First-principles data

MnFe2Ni9 (space group Cmmm)
functional: BLYP
remark: doubtful: it includes the strain energy of another functional's geometry
ΔEf: -0.07 eV per atom

Li3BiFe2O6 (space group C2/m)
functional: PBE+U
ΔEf: -1.84 eV per atom

WPdGe2 (space group P2_1)
functional: PBE
ΔEf: -0.08 eV per atom

HfSi2Ge3 (space group I-4m2)
functional: PBE
remark: doubtful: it includes the strain energy of another functional's geometry
ΔEf: 0.29 eV per atom

GdTi3F15 (space group R3m)
functional: PBE+U
ΔEf: -3.81 eV per atom

YGa4N5 (space group R-3m)
functional: PBE
remark: doubtful: it includes the strain energy of another functional's geometry
ΔEf: -0.24 eV per atom

MnFePt3Ni3 (space group P-4m2)
functional: r2SCAN+rVV10
remark: doubtful: it includes the strain energy of another functional's geometry
ΔEf: -0.32 eV per atom

Ga2AlBi3 (space group P6_3mc)
functional: PBE
ΔEf: 0.05 eV per atom